DFT results

With r2SCAN+rVV10, we obtain for CF4 adsorbed on hydroxylated m-ZrO2(-111), 4.5 bridging OH nm⁻² (undissociated, 0.75 molecules/nm²) a shortest bond from adsorbate F to surface Zr of 2.68 Å and a largest change in C-F bond length on adsorption of 0.020 Å.